Calculated properties

At the r²SCAN level, the MgYGa (10$\bar{1}$0) surface (No. 189) (slab thickness = 6.2 Å) shows an electronic density of states near the Fermi level (within about 0.2 eV) of 0.998 states/eV per atom.